First-principles data

We ran DFT-r2SCAN on La2Pd9Al16 (Immm, #71) and found that its colour CIELAB (L*) is 78, its colour CIELAB (a*) is 2, its colour CIELAB (b*) is 4 and its colour CIELAB (C*) is 4. When VTc2O9 (Cmc2_1, #36) is calculated with DFT-HSE06, the calculated least direct gap is 2.16 eV. We ran DFT-r2SCAN on ZrFeCoSn (F-43m, #216) and found that its net magnetic moment is 0.0 μB/atom. We ran DFT-r2SCAN on CaTaIr2 (P4/mmm, #123) and found that its electrons per atom (filled shells, Ta 5d) is 3.8, its band centre from the Fermi level (filled shells, Ta 5d) is -4.17 eV, its electrons per atom (filled shells, Ir 5d) is 8.1 and its band centre from the Fermi level (filled shells, Ir 5d) is -3.20 eV.